Calculated properties

| crystal | space group | method | remark | result |
|---|---|---|---|---|
| orthorhombic Pd3VTi2Ge3 | No. 38 | PET-OMAD-S (machine-learned potential) | not the ground state | Hill-averaged shear modulus GH 63.02 GPa; Hill-averaged Young's modulus 167.4 GPa; Poisson's ratio (Voigt–Reuss–Hill average) 0.328; isotropic aggregate VP 5.404 km/s; speed of sound (shear waves, polycrystal) 2.732 km/s; ΘD (elastic) 370.2 K |
| RuCo2Ag | P3m1 | PET-OMat-S (machine-learned potential) | - | Hill-averaged shear modulus GH 69.29 GPa; Hill-averaged Young's modulus 182.8 GPa; C11 303.4 GPa; C12 137.9 GPa; C13 95.09 GPa; C33 261.0 GPa |